First-principles data

* Zr2VB4 (zirconium vanadium boride) (Immm), at the lattice parameters of Ta2VB4: DFT (PBEsol) (remark: without LO-TO splitting) highest-frequency Γ mode without LO–TO splitting 1037 cm-1
* Hf2N (I41/amd), on the lattice of Ti2N: SevenNet-0 (machine-learned potential) (remark: without LO-TO splitting) highest-frequency Γ mode without LO–TO splitting 561 cm-1
* rock-salt PbSe (Fm-3m): PET-OMat-S (machine-learned potential) (remark: without LO-TO splitting) highest-frequency Γ mode without LO–TO splitting 25 cm-1; vs measured: zone-centre TO phonon 5.4 meV (far-infrared reflection)
* Lu2AlSn3O6 (C2/m): MACE-MPA-0 (machine-learned potential) (remark: without LO-TO splitting) highest-frequency Γ mode without LO–TO splitting 486 cm-1
* Y2SH4 (R-3m): HSEsol (remark: without LO-TO splitting) highest-frequency Γ mode without LO–TO splitting 1304 cm-1
* AlIn4P4As (Imm2), (010) biaxial strain, ε = +1.5%: DFT (PBEsol) (remark: without LO-TO splitting) highest-frequency Γ mode without LO–TO splitting 379 cm-1
* B2AsN (P-4m2): r2SCAN meta-GGA (remark: without LO-TO splitting) highest-frequency Γ mode without LO–TO splitting 862 cm-1
* TiHfW2N4 (titanium hafnium tungsten nitride) (Pmm2): DFT (PBEsol) (remark: without LO-TO splitting) highest-frequency Γ mode without LO–TO splitting 618 cm-1
* V-Rh-Zn compound VRhZn (P4/nmm), (001) biaxial strain, ε = -1%: r2SCAN meta-GGA (remark: without LO-TO splitting) highest-frequency Γ mode without LO–TO splitting 346 cm-1
* Sn2TiS3Se3 (P3m1), at 2 GPa: DFT-LDA (remark: without LO-TO splitting) highest-frequency Γ mode without LO–TO splitting 344 cm-1
* BeAg2TiSe4 (beryllium silver titanium selenide) (I-4): r2SCAN meta-GGA (remark: without LO-TO splitting) highest-frequency Γ mode without LO–TO splitting 438 cm-1
* Sc2BiO2 (I4/mmm), on the lattice of Y2BiO2: r2SCAN meta-GGA (remark: without LO-TO splitting) highest-frequency Γ mode without LO–TO splitting 490 cm-1